Simulation summary

Calculations on the neutral K<sub>i</sub> defect in potassium indium tungstate (KInW<sub>2</sub>O<sub>8</sub>) (P-3m1) (periodic cell with 36 atoms) with r2SCAN yield a maximum host-atom displacement of 0.149 Å.
With PBEsol, we obtain for a neutral Ti vacancy (site 3 of 4) in ZrNbTi6Si8 (P2/m) (32-atom cell, from the pure elements) a formation enthalpy of 1.82 eV.
With WC, we obtain for the (0001) CuZnAs surface (P-3m1) (film thickness 14.4 Å) a density of electronic states g(E) within roughly 0.2 eV on either side of the Fermi level of 0.422 states/eV per atom.
With HSE06, we obtain for the neutral V<sub>O</sub> defect (site 1 of 3) in AgInSe<sub>2</sub>O<sub>8</sub> (C2/m) (36-atom supercell, referenced to the pure elements) a formation enthalpy of 1.01 eV.
With PBEsol, we obtain for Ta<sub>3</sub>Ir (Pm-3n) a density of electronic states g(E) within roughly 0.4 eV on either side of the Fermi level of 0.555 states/eV per atom.
With r2SCAN, we obtain for C49 TiSi2 (Cmcm) a density of electronic states g(E) within roughly 0.4 eV on either side of the Fermi level of 0.263 states/eV per atom.
With MACE-MPA-0 (machine-learned potential), we obtain for the neutral Mn<sub>Pd</sub> defect (site 5 of 5) in Mn<sub>3</sub>Pd<sub>12</sub>Sb (P4/mmm) (32-atom supercell, referenced to the pure elements) a formation enthalpy of 0.19 eV.
Calculations on the Sr<sub>Ti</sub> defect in tetragonal lead titanate (P4mm) (1 in every 8 substituted) with r2SCAN yield a lattice parameter a of 3.832 Å, a c-axis lattice parameter of 4.801 Å, an average distance from the impurity site to the 5 nearest atoms of 2.383 Å and a per-atom volume change ΔV/V<sub>0</sub> of 6.462 %.
Calculations on La<sub>4</sub>Sn<sub>3</sub>PbO<sub>4</sub> (I4mm) with TM yield a ΔE<sub>f</sub> of -2.28 eV atom⁻¹.
With PBEsol, we obtain for the (001) α-gadolinium sesquisulfide surface (film thickness 15.1 Å) a maximum spin magnetic moment on a single atom of 6.931 μ_B.
Calculations on a neutral In vacancy (site 4 of 6) in In6P5Sb (P3m1) (36-atom cell, from the pure elements) with SevenNet-l3i5 (machine-learned potential) yield a formation enthalpy of 3.30 eV.
Calculations on Mg<sub>3</sub>AuAg<sub>2</sub> (P4/mmm) with optB86b-vdW yield a theoretical band-gap energy of 0.00 eV.
With LDA, we obtain for Ca<sub>6</sub>SnSiO<sub>2</sub> (Fm-3m) (remark: doubtful: it includes the strain energy of another functional's geometry) a ΔH<sub>mix</sub> relative to Ca<sub>3</sub>SiO (Imma) and Ca<sub>3</sub>SnO (Imma) of 5.346 meV/atom.
With r2SCAN, we obtain for the P<sub>Mg</sub> defect in wurtzite magnesium telluride (1 in every 24 substituted) a lattice parameter a of 4.571 Å, a c-axis lattice parameter of 7.491 Å, an average distance from the impurity site to the 4 nearest atoms of 2.868 Å and a per-atom volume change ΔV/V<sub>0</sub> of 0.220 %.
Calculations on the P<sub>N</sub> defect (site 2 of 3) in Ti<sub>3</sub>VCN<sub>3</sub> (R3m) (1 in every 12 substituted) with r2SCAN-L yield a density of electronic states g(E) within roughly 0.4 eV on either side of the Fermi level of 0.416 states/eV per atom.
Calculations on the P<sub>N</sub> defect (site 3 of 3) in HfTa<sub>5</sub>N<sub>6</sub> (P-3m1) (1 in every 24 substituted) with HSE06 yield a density of electronic states g(E) within roughly 0.4 eV on either side of the Fermi level of 0.227 states/eV per atom.
Calculations on the (100) surface of U2W (I4/mmm) (5.1 Å film) with r2SCAN yield a density of electronic states g(E) within roughly 0.2 eV on either side of the Fermi level of 2.447 states/eV per atom.
Calculations on the (110) NiAlGe surface (F-43m) (film thickness 7.9 Å) with r2SCAN yield a workfunction of 4.85 eV.
Calculations on the (010) ZnVO<sub>3</sub> surface (Cmcm) (film thickness 20.3 Å) with r2SCAN yield an E<sub>vac</sub> − E<sub>VBM</sub> of 5.74 eV.
Calculations on the neutral Al<sub>i</sub> defect in MgAl<sub>2</sub>Se<sub>4</sub> (I-4) (periodic cell with 35 atoms) with DD-r2SCANH yield a theoretical E<sub>gap</sub> (HOMO-LUMO) of 1.309 eV, a cell spin magnetic moment of 1 μ_B and a maximum spin magnetic moment on a single atom of 0.193 μ_B.
Calculations on the (11-20) PbSn<sub>2</sub>S<sub>3</sub> surface (P-3m1) (film thickness 8.2 Å) with sX-LDA yield a theoretical band-gap energy of 1.13 eV.
With HSE06, we obtain for the (001) Zr<sub>2</sub>NiCu surface (P2<sub>1</sub>/m) (film thickness 17.8 Å) a density of electronic states g(E) within roughly 0.2 eV on either side of the Fermi level of 0.524 states/eV per atom.
Calculations on Ba<sub>2</sub>SrIn<sub>2</sub>As<sub>4</sub> (C2/m) with BEEF-vdW yield a theoretical band-gap energy of 0.15 eV.
Calculations on a two-dimensional crystal of GeSb<sub>2</sub>Se<sub>4</sub> (R3m) (1 monolayer) with LDA yield a ΔE<sub>f</sub> of -0.20 eV atom⁻¹.
With optB88-vdW, we obtain for the Ta<sub>Y</sub> defect (15-fold site) in Mn5Si3-type Y<sub>5</sub>Si<sub>3</sub> (1 in every 20 substituted) (remark: doubtful: it includes the strain energy of another functional's geometry) a ΔE<sub>sub</sub> of 1.94 eV.
With PBEsol, we obtain for the neutral Mg<sub>In</sub> defect (site 1 of 2) in MgIn<sub>2</sub>GeO<sub>6</sub> (R3) (40-atom supercell, referenced to the pure elements) a formation enthalpy of -0.24 eV.
Calculations on the Sb<sub>Co</sub> defect in V<sub>3</sub>Co (Pm-3n) (1 in every 8 substituted) with r2SCAN yield a ΔE<sub>sub</sub> of 0.83 eV.
With HSE06, we obtain for the (11-20) Ga<sub>2</sub>Al<sub>3</sub>P<sub>5</sub> surface (R3m) (film thickness 7.7 Å) an E<sub>vac</sub> − E<sub>VBM</sub> of 6.09 eV.
With PBEsol+SOC, we obtain for BeOsSi (I4mm) a theoretical band-gap energy of 0.48 eV.
Calculations on the (100) Ba<sub>2</sub>CaB<sub>2</sub>S<sub>6</sub> surface (C2/m) (film thickness 9.9 Å) with MS2 yield an E<sub>vac</sub> − E<sub>VBM</sub> of 4.45 eV.
With SevenNet-0 (machine-learned potential), we obtain for Pd2Co2Ni2Si2Ge (Pm) a ΔE<sub>f</sub> of -0.51 eV atom⁻¹.
Calculations on the (100) AcBr<sub>2</sub>I surface (Cmcm) (film thickness 9.6 Å) with PBEsol yield an E<sub>surf</sub> of 0.33 J m⁻².